DFT results

gas-phase dissociative ionization e⁻ + RuMeCl → RuMe + Cl⁺ + 2 e⁻ by ωB97M-V//ωB97X-D3(BJ) (remark: not checked against measurements; a ground state's spin is unsure) → minimum energy thermochemically required for the reaction at 0 K 16.64 eV
surface-bound atomic sulfur on copper (110), 1.8 S atoms/nm², most stable site by rev-vdW-DF2 (remark: this method missed its lab check on pure metals) → ΔE_S = E(S*) − E(*) − [E(H2S, gas) − E(H2, gas)] -1.68 eV
bare CoSi2(111), ending in a Si-Co-Si trilayer, surface Si atom (bonded to 3 Co and 3 Si, and to N of the adsorbate; 0.1 Å below the adsorbate-free surface's top heavy atom) beside intact adsorbed NH2, coverage 0.91 per nm² by r2SCAN ΔSCF on r2SCAN+rVV10 geometries (remark: its lab check passed, but had no case like this) → Fermi-referenced Si 2p3/2 XPS binding energy calibrated to a single measured peak 99.47 eV, Si 2p3/2 relative binding energy (substrate line set to zero) 0.08 eV, initial-state Si 2p3/2 chemical shift referenced to the substrate signal 0.03 eV, final-state component of the Si 2p3/2 CLS (referenced to the substrate line) 0.05 eV
ordered Hf0.5Zr0.5O2 (#65), Gd_Zr defect by r2SCAN with HSE06 band edges + a polaron self-interaction correction (remark: such peaks were too low in GaN; this method missed its lab check on levels) → emission maximum assuming radiative electron capture by a center of charge 0 3.53 eV